Computed values

## MoTe2O7 [Pmn21]
HSE results
calculated direct band gap: 4.01 eV
calculated band gap with SOC: 3.80 eV

## monoclinic AlGaLa₂O₆ [C2/m, #12]
r2SCAN+U results
ΔEf: -3.38 eV/atom

## Li3YSb2 [P-3m1], (0001) surface
r2SCAN+rVV10 results
VBM depth below vacuum: 3.17 eV

## orthorhombic SnPdTe₃ [Pnma, #62]
HSE results
calculated band gap: 0.00 eV